| compound | symmetry | system | functional | remark | result | experiment |
|---|---|---|---|---|---|---|
| FHHgS(1 0 0) surface | #11 | - | HSE06, as a correction to r²SCAN+rVV10 | - | HSE06 ionisation potential (IP) for the lowest-energy facet 7.07 eV; electron affinity χ calculated with HSE06 3.26 eV | - |
| KGaP2 | P212121 | - | HSE06 | - | calculated band-gap energy 2.32 eV | - |
| AtTl | #225 | point defect H(i) | the study of a defect (r²SCAN, against HSE06's band edges) | - | E_f(defect) at E_F = (E_V + E_C)/2 for the most favorable chemical potentials 2.12 eV | - |
| CdRh | #221 | - | r²SCAN | - | mass per unit volume 10.98 g/cc; E_coh per atom 3.37 eV atom⁻¹; Fermi-level density of states 0.596 per eV per atom | - |
| CuO14Pb3Ru4(10-14) surface | #166 | - | r²SCAN | - | surface energy γ 1.11 J m⁻² | - |
| Ag3TaTe4 | #6 | - | r²SCAN | - | heat of formation -0.04 eV atom⁻¹ | - |
| Hf3N5RbTi | #156 | - | r²SCAN | - | total magnetic moment per atom 0.00 μB per atom | - |
| RbZrTi4NbSi10Sb2 | Imm2 | interstitial He | r²SCAN | - | He binding energy (one added atom) -0.90 eV; ΔV_rel(He_i) 7.6 Å³; ΔM_tot of the cell on adding one He atom 0.00 Bohr magnetons | - |
| Cs2Ge5La6Se7 | #189 | - | r²SCAN | - | heat of formation -1.46 eV atom⁻¹ | - |
| BaIr2P4 | I4/mmm | - | r²SCAN | - | heat of formation -0.80 eV atom⁻¹ | - |
| Al12C12HfZr2 | #162 | - | r²SCAN | - | heat of formation -0.40 eV atom⁻¹ | - |
| beta-Ge2Mo | - | - | r²SCAN | - | heat of formation -0.10 eV atom⁻¹ | - |
| CdHg8PbRb4S16Tl2 | #1 | - | r²SCAN+rVV10 | - | average volume per atom 29.1 Å^3/atom | - |
| GeLaNi | #129 | - | r²SCAN | - | G 22 GPa; E-modulus 60 GPa | - |
| K2O7W2 | #64 | - | r²SCAN | - | total magnetic moment per atom 0.00 μB per atom | - |
| Cu2S | #96 | - | HSE06 | - | calculated band-gap energy 1.78 eV | Cu2S (phase not stated): band gap 1.2 eV |
| hcp Co | P63/mmc | (0001) surface, slab: large | RPBE | - | RPBE ΔE_ads(*N) -0.10 eV | - |
| NiO8Th5 | #164 | - | r²SCAN | the magnetic order is undecided | total magnetic moment per atom 0.05 μB per atom | - |
| Br2ClLa(2 0 -1) surface | #11 | - | r²SCAN+rVV10 | - | surface energy γ 0.28 J m⁻² | - |
| Bi2Ge4O11 | P42/m | - | r²SCAN | - | average volume per atom 18.0 Å^3/atom | - |
| NbO5V | #62 | - | HSE06 | - | calculated band-gap energy 3.78 eV | - |
| Li24CuZn7P4 | P3m1 | (0001) surface | r²SCAN | on the first side of (0001), with the saddle 0.09 eV below the gas | activation barrier E_a for dissociative adsorption of N2(g) calculated with the r2SCAN functional 0.00 eV | - |
| BaPbSeTe | #99 | - | r²SCAN+rVV10 | - | average volume per atom 36.6 Å^3/atom | - |
| GeSc6Te5(1 3 1) surface | #12 | - | r²SCAN | - | work function Φ 3.43 eV | - |